First-principles data

r²SCAN+rVV10 run on MoU5 in P6mm, hexagonal (remark: the magnetic order is undecided) finished: net spin moment = 0.06 μ_B/atom
r²SCAN+rVV10 run on Os2PoTe3 in R-3, rhombohedral finished: net spin moment = 0.00 μ_B/atom
r2SCAN run on Pd3CuIn4 in Im-3m finished: net spin moment = 0.00 μ_B/atom
r2SCAN run on AlNb6Ni in Pm-3, cubic finished: net spin moment = 0.00 μ_B/atom
r²SCAN+rVV10 run on chalcopyrite In0.5Ga0.5As finished: net spin moment = 0.00 μ_B/atom
r²SCAN+rVV10 run on Be3Se4Zn in P-43m, cubic finished: net spin moment = 0.00 μ_B/atom
r²SCAN+rVV10 run on Ca2NNa5 in R-3m, rhombohedral finished: net spin moment = 0.00 μ_B/atom
r2SCAN run on AlFe3LiN8Si3 in P-4, tetragonal (remark: the magnetic order is undecided) finished: net spin moment = 0.00 μ_B/atom
r2SCAN run on Al2LiTi in I4/mmm, tetragonal finished: net spin moment = 0.00 μ_B/atom
B3LYP run on AlC2N4Na in Pbcn, orthorhombic finished: net spin moment = 0.00 μ_B/atom
r2SCAN run on Ca3Mg4Si4Sr in P-6m2, hexagonal finished: net spin moment = 0.00 μ_B/atom
r2SCAN run on AlLiN8Si3W2 in Pmma, orthorhombic finished: net spin moment = 0.00 μ_B/atom